Simulation summary

r²SCAN predicts that ThFe<sub>2</sub>Al<sub>10</sub> (space group Cmcm, #63) has an E<sub>p</sub>,mid/E<sub>p</sub>,max of the three principal plasma energies of 0.95, a planar-surface α<sub>s</sub> of 38 %, a visible light transmission (VLT) at 10 nm film thickness of 11 %, a Q<sub>LSP</sub> (−ε′/ε″) at 532 nm of 0.09, a reflectance at 532 nm of 63 % and a 532 nm reflectivity contrast between light polarizations of 6 points. r²SCAN predicts that Ta2Os5SiB2 (space group P4/mbm) has an atomic volume of 12.8 Å³/atom.